DFT results

LAK on r2SCAN geometries run on amorphous GaZnO_x (Ga/Zn = 1/2), Ga atom (bonded to 4 O at 1.84 to 1.89 Å), pristine structure from quench run 6 (remark: such values missed their lab check; a learned potential made the glass) finished: quadrupole coupling C_Q of ⁷¹Ga = 17.0 MHz
RPBE//rev-vdW-DF2 run on SiBr4/Mo3Si(110) (Si-terminated, Si precoverage 11.8 nm⁻²), 1.35 nm² of surface per periodic cell (remark: the same calculation in rev-vdW-DF2 missed its lab check on clean surfaces; it binds differently on the clean surface) finished: change in adsorption energy from the clean surface (positive if weaker) = -0.12 eV
rev-vdW-DF2//r2SCAN+rVV10 run on clean tantalum (110) surface, reaction F* + SiF3* → SiF4 (ligand's removal by a reducing agent's fragment; following SiF4 → SiF3* + F*; the grafted Si is bonded to three Ta of the surface), cell cross-section 1.23 nm² parallel to the surface (remark: not checked against measurements; its electronic state is in doubt; other bonds change too) finished: reverse barrier (from the adsorbed products) = 0.85 eV
r2SCAN run on amorphous GaZnO_x (Ga/Zn = 2/1), O atom (bonded to 3 Ga and 1 Zn; to 2 Ga and 1 Zn without the defect; 1.76 Å from the defect) at an O vacancy holding one H (charge -1; as H on metal; the missing O was bonded to 3 Ga; nearest metals Ga at 1.5 Å, Ga at 2.0 Å, Zn at 2.7 Å, Ga at 2.8 Å and Zn at 3.4 Å) (remark: not checked against measurements; a learned potential made the glass; metals trap two of the electrons; without the cell's charged background, about 0.2 eV higher per unit of positive charge; with the core hole its sign may differ) finished: initial-state O 1s binding-energy shift (relative to its element's mean in the defect-free film) = -0.14 eV, initial-state O 1s binding-energy shift (relative to the same atom without the defect) = -0.15 eV
r2SCAN+rVV10 run on clean (10-10)-oriented AlN surface, reaction Ga(CH3)3(g) → Ga(CH3)2* + CH3* (dissociative adsorption; Ga(CH3)2 goes to the N atom and CH3 to the Al atom) at two top atoms that face each other across a trough (bare Al and bare N), cell cross-section 1.23 nm² parallel to the surface (remark: the saddle covers only a later part of the step; the saddle may be that of another motion) finished: zero-point correction to the activation barrier (from the start of the path) = -0.02 eV, zero-point correction to the transition-state energy (relative to the separated reactants) = -0.02 eV
rev-vdW-DF2//r2SCAN+rVV10 run on H-covered GaN(000-1) surface, neutral Sn atom on Ga's site, 75% H coverage of the top-layer atoms, lateral cell area 1.05 nm² (remark: r2SCAN+rVV10 missed its lab check; the polar slab has an unscreened field) finished: segregation energy from the sixth atomic layer to the second atomic layer (negative if favourable) = -0.03 eV, segregation energy from the sixth atomic layer to the fourth atomic layer (negative if favourable) = -0.13 eV
r2SCAN run on ZrC (Fm-3m), decohesion between adjacent (210) planes, interlayer spacing 1.05 Å at the cut, mixed Zr/C termination on both faces finished: traction (at a rigid opening of 1.4 Å) = 22.8 GPa, traction (at a rigid opening of 1.9 Å) = 13.5 GPa, traction (at a rigid opening of 2.6 Å) = 5.91 GPa, traction (at a rigid opening of 3.6 Å) = 1.69 GPa
LDA run on antipolar Pbca-ZrO2 with 6.25% of the host cations replaced by gallium and 1.56% of the oxygen sites left vacant to compensate, Zr30Ga2O63 SQS supercell, one configuration, matched to the polar phase's (111) plane at +1% biaxial strain, own lowest-energy orientation (remark: not checked against measurements) finished: energy relative to the polar Pca21 film = 4.6 meV per formula unit
r2SCAN run on HfN (Fm-3m), free-standing wire, 0.76 nm across and running along [100],, 18 atoms per unit cell, composition Hf9N9, T = 300 K, transport along the wire axis, projected onto atomic spheres finished: share of the ballistic conductance (on the undercoordinated atoms) = 89.0 %
ωB97M-V/SMD//B3LYP-D4 run on Ga-O bond breaking by H2O2(aq), without O-O scission, in Ga2O3 modeled as a Ga(OH)2(H2O)-OGa(OH)2(H2O) cluster, pathway with the entering group first bound to the metal, at 1 M etchant with 3 more explicit waters (remark: this method missed its lab check; includes the metal's uptake of water; the metal may hold too few waters; forms with a further bridge, which can be much lower, were left out) finished: Gibbs energy of the first intermediate relative to the separated reactants (with the bond whole and a new group other than water on the metal, 25 °C) = 3.8 kJ/mol
rev-vdW-DF2 run on sublimation Ti2(C8H14NO2)2(OiPr)6(s) → Ti2(C8H14NO2)2(OiPr)6(g) (C8H14NO2 has SMILES COCCN=C(C)C=C(C)[O-]), hypothetical molecular crystal isostructural with the Zr analogue, space group P-1, 1 f.u. per primitive cell (remark: this method missed its lab check on differences between like compounds; probably too high, as the crystal has no thermal expansion or disorder; a very soft mode may overstate the entropy and pressure) finished: sublimation entropy at 298 K and 1 bar = 326 J/(mol K)
r2SCAN+rVV10 run on (Ca, Ge) co-doped layered hexagonal AlN with 16.7% Ca and 16.7% Ge on the cation sites, layers held flat, unstressed, disorder represented by a single Al32Ca8Ge8N48 quasirandom cell finished: effective coordination number of Al = 4.3, mean bond length of Al = 1.957 Å, effective coordination number of Ca = 4.8, mean bond length of Ca = 2.241 Å, effective coordination number of Ge = 4.2, mean bond length of Ge = 1.931 Å
r2SCAN+rVV10 run on P42/nmc-phase Hf0.5Zr0.5O2(100) slab between two Ta-terminated TaN(111) contacts held at the same potential, 8 cation planes thick, ordered alloy, clamped to the polar phase's lattice, pseudocubic indices, fourfold axis in the plane along the polar phase's long axis, rock-salt TaN strained to fit the film, abrupt single-domain model (remark: not checked against measurements; some inner layers became distorted; an electrode reconstructed; rough, as the potential in the film isn't linear) finished: electric displacement field in the film's middle = 4.0 μC/cm²
r2SCAN with HSE06 band edges run on rhombohedral perovskite LaAlO3, W dopant on an Al site (W(Al)) (remark: spin-orbit coupling matters here, and is left out; less sure for a partly filled d or f shell; r2SCAN misplaces the host's 4f levels; a charge may not be stable; the host's gap may be too narrow) finished: transition level above valence band (0/-1) = 5.25 eV, transition level below conduction band (0/-1) = 0.07 eV
ωB97M-V//r2SCAN+rVV10 run on acetone adsorbed on bare monoclinic ZrO2(-111), undissociated, 0.75 molecules/nm² (remark: a bond of the surface opens) finished: adsorption energy (negative if bound) = -1.69 eV
optB88-vdW//rev-vdW-DF2 run on CoCl2* → CoCl* + Cl* over Si-terminated CoSi2(111) in the presence of 3.6 N(CH3)2 per nm², 1.12 nm² of surface per periodic cell (remark: the same calculation in rev-vdW-DF2 missed its lab check on clean surfaces' barriers; the layer rearranges into a higher form than its reference, and a lower one may exist) finished: activation barrier from the adsorbed reactant = 0.36 eV, reverse activation barrier from the separately adsorbed products = 1.02 eV, energy of the transition state relative to the gas-phase reactant = -2.94 eV, energy of the transition state less that on the clean surface, both relative to the gas = 0.17 eV
optB88-vdW on rev-vdW-DF2 geometries run on bare (110) surface of RuAl, ordered monolayer of the alcohol C18H38O (R-OH → RO* + ½ H2, R = octadecyl), areal density 3.99 nm⁻², 1-molecule supercell (remark: this kind of calculation missed its lab check; r2SCAN+rVV10's magnetism here may be an artefact; such changes were mostly too negative; noisy by about 0.05 eV) finished: change in work function on coating = -1.90 eV
optB88-vdW//rev-vdW-DF2 run on reaction Rh(CH2CHCHCH2)(Cp)* → Rh(Cp)* + CH2CHCHCH2* on Rh(111) precovered with 10.2 O per nm², 1.57 nm² of surface per periodic cell (remark: the same calculation in rev-vdW-DF2 missed its lab check on clean surfaces' barriers; DFT didn't follow the whole path; the clean surface's value is doubtful; it binds differently on the clean surface) finished: energy of the transition state less that on the clean surface, both relative to the gas = 1.40 eV
ωB97M-V/SMD//B3LYP-D4 run on wet-etch step in which H3PO4 in water breaks the Al-O bond of the Al2O3 cluster model Al(OH)2(H2O)-OAl(OH)2(H2O), pathway with the entering group first bound to the metal, at 1 M etchant with 3 more explicit waters (remark: this method missed its lab check; the metal has fewer neighbors than in many solids, so may react far more easily than its film; the metal may hold too few waters; ωB97M-V's barriers on metals are below measured ones; forms with a further bridge, which can be much lower, were left out) finished: continuum solvation part of the Gibbs energy barrier at 25 °C = -26.1 kJ/mol, zero-point part of the Gibbs energy barrier at 25 °C = -7.4 kJ/mol, thermal enthalpy part of the Gibbs energy barrier at 25 °C = -1.7 kJ/mol, entropic (-TΔS) part of the Gibbs energy barrier at 25 °C = 1.9 kJ/mol
rev-vdW-DF2 run on alpha-cristobalite SiO2 (101) surface carrying 4.9 × 10¹⁴ single silanols/cm², band of the Ru-C stretch of CH bonded to two C and Ru (mixed with the skeletal bend at C bonded to three C and Ru; skeletal bend at Ru bonded to five C and two O; one mode per cell) at the reacting site after the step O-H* + Ru(EtCp)(dmpd) → O-Ru(dmpd)* + EtCpH (dmpd = 2,4-dimethylpentadienyl), cell covering 1.6 square nanometres (remark: the product may have lower forms) finished: mean length of the stretching bonds = 2.148 Å
rev-vdW-DF2 run on reaction Cu(hfac)(cod)* → Cu(cod)* + hfac* on Al-terminated θ-CuAl2(001) precovered with 1.6 hfac per nm², 1.83 nm² cell, cod: 1,5-cyclooctadiene, hfac: hexafluoroacetylacetonate (remark: the barrier may be far too high, as the path may not begin at the reactant's lowest pose; the surface itself rearranges; the layer rearranges into a higher form than its reference, and a lower one may exist) finished: Cu-O distance in the transition state (breaking bond) = 3.29 Å, magnitude of the transition state's imaginary frequency (rigid slab) = 141 cm-1, net Bader charge on the adsorbate in the transition state = -2.93 e, zero-point correction to the forward barrier = -0.04 eV
r2SCAN on HSE06 geometries run on BN (F-43m), S–C defect pair (S(N)–C(N)), charge +1, spin 1/2, about Cs symmetry, nucleus: N with 4 B at 1.55 to 1.58 Å, 2.56 Å from the atom with the most spin finished: quadrupole coupling eQVzz/h of ¹⁴N = 0.48 MHz, net spin on the atom (in its Voronoi cell) = 0.062 electrons
DD-PBE0 on r2SCAN geometries run on iridium interstitial in amorphous Ta2O5, cell average, taking the minimum-energy configuration from each cell (remark: not checked against measurements; a learned potential made the glass) finished: transition level above valence band (+3/+1) = 3.02 eV, transition level above valence band (+1/-1) = 3.74 eV
LDA run on a CuInP2S6-type monolayer of CuSbP2S6, uniform polarization reversal at fixed lattice (remark: not checked against measurements) finished: switching barrier = 141.08 meV per 10-atom cell
RPBE ΔSCF on r2SCAN+rVV10 geometries run on pristine cobalt (0001) substrate, Si atom (in BrSi; bonded to Br, and to 4 Co of the surface) of reacted SiBr4 (split into BrSi (on Co) and 3 × Br (on Co)), adsorbate coverage of 1.19 per nm² (remark: not checked against measurements; other products may be lower) finished: core-level Si 2p3/2 binding-energy shift (relative to Si bonded to 4 Br in gaseous SiBr4, after adding the adsorbate-free surface's work function) = -4.93 eV
PBE0-D3(BJ)/SMD//B3LYP-D4 run on breaking of the In-N bond in a cluster model of InN, In(OH)2(H2O)-NHIn(OH)2(H2O), by HF with H3O⁺ participation in the aqueous phase, via initial addition of the incoming ligand to the metal, 1 M etchant as a preformed complex, 3 added explicit waters (remark: this method missed its lab check; the metal has fewer neighbors than in many solids, so may react far more easily than its film; the metal may hold too few waters; ωB97M-V's barriers on metals are below measured ones; forms with a further bridge, which can be much lower, were left out) finished: log10 of the Eyring rate per bond in s⁻¹ (25 °C, 1 mol/L of preassociated etchant) = 1.3
RPBE//rev-vdW-DF2 run on TiCl4/Al3Ti(110) (Al-terminated, Al precoverage 17.1 nm⁻²), 1.4 nm² of surface per periodic cell (remark: the same calculation in rev-vdW-DF2 missed its lab check on clean surfaces; includes a transfer of charge that depends on the cell, and is probably overstated) finished: adsorption energy (negative if bound) = 0.16 eV
r2SCAN on HSE06 geometries run on zinc-blende InP (F-43m), B on In's site next to interstitial H, charge 0, spin 1/2, about C3v symmetry, nucleus: P with 4 In at 2.55 to 2.56 Å, 4.02 Å from the atom with the most spin, mean of 3 alike (remark: this charge is never the stable one; the isotropic part lacks core polarization) finished: isotropic ³¹P hyperfine coupling a = 40.2 MHz, axial ³¹P hyperfine coupling b (A∥ = a + 2b) = 8.03 MHz
r2SCAN on r2SCAN+rVV10 geometries run on clean β-Si3N4(0001) surface, surface Si atom (bonded to 3 N, and to N of the adsorbate; 0.2 Å below the adsorbate-free surface's top heavy atom; one of 2 alike) beside reacted SiMe2(NMe2)2 (split into C6H17N2Si (on N and Si) and H (on N)), adsorbate coverage of 0.67 per nm² (remark: the surface is metastable, as it has a lower form; other products may be lower) finished: Bader charge of Si (ground state) = 3.05 e, Bader charge of Si (with the core hole, counting its charge) = 2.92 e, range of the initial-state Si 2p3/2 shifts over the like atoms (highest less lowest) = 0.12 eV
r2SCAN on HSE06 geometries run on 4H-SiC, F–S defect pair (F(i)–S(C)), 4H polytype, charge 0, spin 1/2, on the hexagonal site of C, about Cs symmetry, nucleus: S with 4 Si at 2.16 to 2.25 Å and 1 F at 2.26 Å, part of the defect, 2.16 Å from the atom with the most spin (remark: probably depends on the cell's size) finished: quadrupole coupling eQVzz/h of ³³S = 5.47 MHz, net spin on the atom (in its Voronoi cell) = 0.022 electrons
RPBE//r2SCAN+rVV10 run on adsorbate-free GaP(110), reaction Bi(CH3)3(g) → Bi(CH3)2* + CH3* (dissociative adsorption; Bi(CH3)2 goes to the P atom and CH3 to the Ga atom) at two bonded surface atoms (bare Ga and bare P), calculated in a cell of 1.25 square nanometers (remark: not checked against measurements) finished: adsorption energy before reaction (negative if bound) = -0.01 eV, reaction energy (from the separated reactants to the product) = -0.33 eV
harmonic transition-state theory on rev-vdW-DF2 run on the reaction Rh(CH2CHCH2)(CH2CHCH)* → Rh(CH2CHCH2)* + CH2CHCH* on Al/Rh-terminated RhAl(110) precovered with 11.9 Al per nm², 1.01 nm² cell (remark: this method missed its lab check on clean surfaces' barriers; DFT didn't follow the whole path) finished: log10 of the forward rate constant in s⁻¹ (200 °C) = 10.2, log10 of the forward rate constant in s⁻¹ (300 °C) = 10.7, log10 of the forward rate constant in s⁻¹ (400 °C) = 11.0, log10 of the backward rate constant in s⁻¹ (300 °C, per site at unit coverages) = -1.7